DFT results

## Ga2SnTe (I-42d), +3% uniaxial strain along [100]
PET-OMat-S (machine-learned potential) results
volume: 31.8 Å³/atom

## tetragonal CuGaSiTe4 (I-4, No. 82), using the CuInSiTe4 cell parameters
r2SCAN results
CBM effective mass: 0.23 mₑ